We ran rev-vdW-DF2 on a 6-atom cluster of palladium on an α-cristobalite SiO$_{2}$(101) slab terminated with 4.9 single silanols nm⁻² (most stable cluster geometry obtained, surface reaction not included) (remark: the same calculation in r2SCAN+rVV10 missed its lab check; may include a change of the surface itself; rests on an intact structure that is metastable against reacting with the surface) and found that its splitting energy into 3-atom + 3-atom adsorbed clusters is 2.82 eV. We ran r2SCAN+rVV10 on a 6-atom Cu nanocluster on a single-layer 1T-SnS$_{2}$ nanosheet (most stable cluster geometry obtained, surface reaction not included) (remark: this method missed its lab check; a much lower form may have been missed; a larger cell may hold a lower, longer shape; rests on an intact structure that is metastable against reacting with the surface) and found that its splitting energy into 3-atom + 3-atom adsorbed clusters is 1.90 eV.